Computed values

formula; space group; functional; ΔH_mix relative to ZnSe (F-43m) and CdSe (F-43m) [meV/atom]
ZnCd3Se4; P-43m; DFT (LDA); 8.002